Computed values

Compound & Space group & System & Theory & Result \\
\hline
SrPbTi2O6 & P4/mmm & - & GGA-PBEsol & a 5.530 Å; lattice parameter c 3.914 Å; theoretical density 6.750 g/cm3; ⟨dNN⟩ 2.116 Å \\
D022 vanadium trialuminide & - & - & GGA-PBEsol & DOS within ~0.2 eV of EF 0.211 states/eV per atom; average Fermi velocity 2.149 10⁵ m/s \\
CoAgCuPd & P3m1 & +2.4% biaxial strain in the (0001) plane & SevenNet-l3i5 (machine-learned potential) & strain energy 10.78 meV/atom; average in-plane stress (tensile positive) 4.391 GPa \\
alpha′-Ag3In & Pm-3m & +0.8% equibiaxial strain in (111) & GGA-PBE & minimum optical phonon frequency ω_min at the Γ point (imaginary modes negative) 83.01 cm⁻¹ \\
hcp Co & P63/mmc & +3.6% biaxial strain in the (0001) plane, other dimensions held & EAM (force field) & strain energy 36.41 meV/atom; average in-plane stress (tensile positive) 13.20 GPa \\
InGa2As3 & Imm2 & +1.5% strain applied along the [001] axis & SevenNet-0 (machine-learned potential) & strain energy 0.847 meV/atom; longitudinal stress in uniaxial tension (+) or compression (−) 0.727 GPa \\
TlInAsCl & Fmmm & - & GGA-PBE & E_form -0.37 eV atom⁻¹ \\
CaMg2Bi2 & P-3m1 & +1% biaxial strain in the (0001) plane, other dimensions held & HSE06@PBE & calculated direct gap Eg,dir 1.028 eV \\